DFT results

formula	symmetry	case	method	remark	result
m-ZrO2(-111) surface, adsorbate-free	-	reaction GaMe3 → GaMe2* + Me* (dissociative adsorption), computational cell spanning 1.33 nm^2	r²SCAN+rVV10	the saddle may be that of another motion; charges from the smooth valence density	Bader net charge of the atoms supplied by the gas, at the transition state 0.12 e
LaCu2Si2 (lanthanum copper silicide)	I4/mmm	-	hybrid DFT (HSE06)	not checked against measurements	areal ballistic conductance for transport normal to the (001) plane 0.504 ×10¹⁵ S/m²; areal ballistic conductance for transport normal to the (100) plane 0.482 ×10¹⁵ S/m²; areal ballistic conductance for transport normal to the (110) plane 0.454 ×10¹⁵ S/m²; areal ballistic conductance for transport normal to the (101) plane 0.489 ×10¹⁵ S/m²; areal ballistic conductance for transport normal to the (111) plane 0.465 ×10¹⁵ S/m²; mean ballistic G/A, averaged over all planes 0.492 ×10¹⁵ S/m²
rearranged configuration of F- and NH-bearing amorphous Si3N4	-	one impact of a neutral 15 eV Ar atom, normally incident, offset 0.1 Å from the centre of the widest interatomic gap at the top, straight-line path 0.24 Å from the H 1.7 Å below the top and 0.37 Å from the N 2.5 Å below the top, Ts = 0 K, at maximum projectile force	DFT (r2SCAN)	not checked against measurements; one trajectory, not a mean; a learned potential made the glass	E_pot relative to the resting slab plus the isolated projectile 5.32 eV
fluorinated monoclinic HfO2(-111), with 18.3 F per nm²	-	recoil ejection of HfF from the surface, kick along the outward normal to the group HfF as a whole with ligands that it shared with its neighbours, which has 4 Hf-O, 3 Hf-F and 1 F-Hf bonds to the surface and whose Hf lies 2.72 Å below the highest atom, 1.31 nm² cell at 0 K, one trajectory after a recoil of 22.25 eV, the departing fragment being the kicked atoms with any ligands that hung on them, less any that have broken away	r²SCAN molecular dynamics	may be off, as the trajectory didn't conserve energy well	fragment rise at 12.83 fs 0.58 Å; fragment rise at 23.25 fs 1.02 Å; fragment rise at 36.81 fs 1.54 Å; fragment rise at 50.22 fs 2.02 Å; fragment rise at 64.62 fs 2.50 Å; fragment rise at 79.71 fs 3.02 Å
aqueous [Sn(C2H4NO2)(OH)(H2O)] complex	-	seesaw, singlet, ligand bound by 1 amine N and 1 carboxyl O; ligand, in any protonation state: glycinate	B3LYP-D4/C-PCM with 12 explicit outer waters	-	average distance from tin to the coordinated amino nitrogen 2.312 Å; average bond distance between Sn and the carboxyl O of the ligand 2.365 Å; Sn–O(H) bond length (avg.) 2.128 Å; mean bond length ⟨Sn–Ow⟩ 2.498 Å; no. of H-bonds donated to outer H₂O 4; number of hydrogen bonds accepted from outer-sphere water molecules 5
(101) surface of α-cristobalite SiO2 with 4.9 Q³ silanols/nm²	-	gain peak (mostly the O-H stretch of hydrogen-bonded OH bonded to Si) in the infrared difference spectrum (after less before, reacting groups only, field normal to the surface, 20 cm-1 line width) of the step O-SiMe3* + AlMe2(OiPr) → O-AlMe(OiPr)* + SiMe4 (earlier: SiMe3(NMe2) binds at O-H and loses NMe2 as HNMe2), slab model with a cell area of 1.6 nm²	r²SCAN+rVV10	not checked against measurements; the product may have lower forms	IR intensity gained per cell (single-line equivalent at equal height) 430 km/mol
TaBr adsorbed on Al-terminated Al3Ta(110) precovered with 17.9 Ta per nm²	-	1.4 nm² cell	rev-vdW-DF2	-	shortest tantalum-tantalum bond from adsorbate to surface 2.65 Å; shortest adsorbate-to-substrate Br–Ta bond distance 2.83 Å; adsorbate Ta–Br bond length 2.94 Å
amorphous In2O3	-	In atom (bonded to 6 O; 2.05 Å from the defect) at an O vacancy (charge +2; the missing O was bonded to 3 In; nearest metals In at 2.1 Å, In at 2.2 Å, In at 2.4 Å, In at 2.8 Å and In at 3.3 Å)	DFT (r2SCAN)	not checked against measurements; a learned potential made the glass; without the cell's charged background, about 0.2 eV higher per unit of positive charge; with the core hole its sign may differ	In 1s binding energy shift without final-state effects, relative to the In average in the defect-free film -0.04 eV; In 1s BE shift (initial state only, same atom, defective minus pristine) 0.44 eV
freestanding corundum-type Al2O3 (α phase, R-3c) nanosheet with (0001) faces and a thickness of 7 cation layers	-	indexed on a 4.8 × 4.8 × 13.0 Å cell, 2×2 cell, bare, doped with 2 N for O and 1 O vacancy per 78 Å² cell, dopants in the outermost cation layer	r²SCAN on r²SCAN+rVV10 geometries	not checked against measurements	N solution energy E_sol (NH3 as source, H2O as by-product) 4.216 eV per N; change in vacuum-level offset upon doping (face nearer the dopants minus far face) 0.60 eV
zinc cluster (n = 6) on a monolayer MoS2 support	-	unreacted with the surface	rev-vdW-DF2	the same calculation in r2SCAN+rVV10 missed its lab check; a larger cell may hold a lower, longer shape	heaped or upright minus flat-lying energy difference 0.25 eV
surface decomposition of HCO* to CH* + O* on the Si termination of Mo5Si3(110)	-	-	harmonic transition-state theory on rev-vdW-DF2	this method missed its lab check on barriers	log10 k_fwd (s⁻¹) at 200 °C 6.7; log10 k_fwd (s⁻¹) at 300 °C 7.9; log10 k_fwd (s⁻¹) at 400 °C 8.7; lg(k_rev/s⁻¹) at 300 °C, site-normalised, unit coverages -5.0
a free-standing (110) film of 6 cation layers cut from rutile (P42/mnm) TiO2	-	2×1 cell, bare, doped with 1 Y for Ti and 1 interstitial H per 38 Å² cell, dopants in the second cation layer	r²SCAN+rVV10	not checked against measurements	solution energy (taking up bixbyite Y2O3 and H2O and giving off rutile TiO2) 0.599 eV per Y; change in vacuum-level offset upon doping (face nearer the dopants minus far face) 0.19 eV
ordered In0.25Al0.75As	P-43m	Ru at an interstitial site (Ru_{i}), chemically ordered alloy, growth conditions giving the lowest formation energy, Δμ(Ru) = -0.6 eV with respect to elemental Ru	r²SCAN with HSE06 band edges	a lower state may be missing; not checked against measurements	energy of formation for net charge +2 with the electron chemical potential at the VBM 1.62 eV; energy of formation for net charge +1 with the electron chemical potential at the VBM 2.14 eV; energy of formation for net charge 0 with the electron chemical potential at the VBM 3.03 eV; energy of formation for net charge -1 with the electron chemical potential at the VBM 5.20 eV; energy of formation for net charge -2 with the electron chemical potential at the VBM 6.97 eV; ΔHf (EF = E_VBM + Eg/2) 3.03 eV
AlCl* dissociation to Al* and Cl* on Al-terminated Ni2Al3(10-11)	-	-	RPBE//rev-vdW-DF2	this method puts whole depositions too far uphill	reaction energy with each species adsorbed separately -0.12 eV
solid Na4(C8H6F6NO)4 (C8H6F6NO has SMILES C=CCN=C(C=C([O-])C(F)(F)F)C(F)(F)F)	-	molecular crystal, SG P21/c, 4 f.u./primitive cell, disordered structure treated as ordered	rev-vdW-DF2	-	intermolecular d_min(F···C) 3.01 Å; intermolecular d_min(Na···F) 2.74 Å
RuSi (ruthenium silicide)	Pm-3m	V_Ru–Br complex, Br coordination: 8 Si + 4 Ru	RPBE on rescaled r²SCAN geometries	not checked against measurements; the small cell strains the interstitial, raising its energy	binding energy of interstitial bromine to the vacancy excluding ZPE (positive for attraction) 4.84 eV; zero-point-corrected vacancy binding energy E_bind of interstitial Br (ZPE from r2SCAN, positive when binding is favorable) 4.85 eV
protonolysis reaction Si(OCH3)4(g) + N2H4(g) → Si(NHNH2)(OCH3)3(g) + CH3OH(g)	-	-	PW6B95-D3(BJ)//ωB97X-D3(BJ)	-	heat of reaction ΔH at 298 K 49.7 kJ mol⁻¹
gallium zinc oxide (amorphous, 1 Ga per 1 Zn)	-	Zn atom (neighbours O at 1.91, 1.94, 1.98 and 2.14 Å; nearest metal Ga at 2.76 Å; 2.2 Å from the defect) at interstitial H (charge +1; as a hydroxyl; nearest metals Zn at 2.2 Å, Zn at 2.5 Å, Ga at 2.7 Å, Zn at 2.7 Å and Ga at 2.8 Å)	HSE06 on r²SCAN geometries	such values missed their lab check; a learned potential made the glass; includes a lasting rearrangement of the glass	⁶⁷Zn C_Q 27.0 MHz; EFG tensor asymmetry 0.87
Re_2 supported on non-terminated Si(100) with a p(2×2) buckled-dimer structure	-	most stable isomer identified, with any surface reaction	HSE06+D3(BJ)//r²SCAN+rVV10	the same calculation in r2SCAN+rVV10 missed its lab check; an atom lies within the surface; the lowest form lies wholly beneath the top layer; it reacts with the surface, and a lower structure may well be missing; the program warned about an electronic state	energy gain per atom on clustering of isolated adatoms (positive if clustering is favourable) -0.85 eV; cohesive energy per atom of the adsorbed cluster, including its bonding to the surface, vs. free atoms (positive = bound) 6.20 eV
bare Ru(0001)	-	band of the antisymmetric Ti-Cl stretch of Cl bonded to Ru and Ti (one mode per cell) at the reacting site before the step TiCl3* → TiCl2* + Cl* (earlier: TiCl4 dissociates at its bond to Cl), 1.0 nm² cell	rev-vdW-DF2	such values missed their lab check in r2SCAN+rVV10	harmonic wavenumber 340 cm-1
reaction RhCp(CO)2* + O* → RhCp(CO)* + CO2* on Rh(211) precovered with 7.9 O per nm²	-	periodic surface cell of 1.78 square nanometres	optB88-vdW//rev-vdW-DF2	the same calculation in rev-vdW-DF2 missed its lab check on clean surfaces' barriers; the layer rearranges into a higher form than its reference, and a lower one may exist; an adsorbate's ring lies on the surface, and has nearly left its metal; the barrier may be too low, as DFT didn't follow the whole path	barrier height from the separately adsorbed reactants 1.43 eV
polar Pca2₁ Hf0.5Zr0.5O2 with cation-site Y and anion-site H fractions of 6.25% and 3.12% respectively	-	at zero stress, single quasirandom Hf15Zr15Y2O62H2 supercell without domain walls, tensor axes: 1 long axis, 3 along P (P = 0 in fluorite)	hybrid DFT (HSE06)	not checked against measurements	piezoelectric coefficient d33 -1.5 pm/V; piezoelectric coefficient d31 -3.5 pm/V; piezoelectric coefficient d32 -2.0 pm/V; piezoelectric coefficient d15 -3.2 pm/V; piezoelectric coefficient d24 6.0 pm/V; effective thin-film piezoelectric constant d33,f, clamped in plane, along c -3.12 pm/V
amorphous In-Ga oxide (In:Ga = 1:1)	-	O atom (bonded to 3 Ga; 3.16 Å from the defect) at an O vacancy holding one H (charge +1; as H on metal; the missing O was bonded to 1 In and 2 Ga; nearest metals Ga at 1.6 Å, In at 2.2 Å, Ga at 2.8 Å, In at 3.4 Å and Ga at 3.6 Å)	LAK on r²SCAN geometries	such values missed their lab check; a learned potential made the glass; includes a lasting rearrangement of the glass	¹⁷O NMR quadrupolar coupling parameter C_Q 4.10 MHz
Na_1 on W(110)	-	-	transition-state theory on PBEsol with r²SCAN+rVV10's prefactor	the same calculation in r2SCAN+rVV10 missed its lab check on barriers; only a scale, as the barrier is under 3 kT	single-path hopping rate in the most favorable direction at 25 °C 1.7e+11 s⁻¹; single-path hopping rate in the most favorable direction at 100 °C 2.5e+11 s⁻¹; single-path hopping rate in the most favorable direction at 250 °C 3.8e+11 s⁻¹; single-path hopping rate in the most favorable direction at 400 °C 4.8e+11 s⁻¹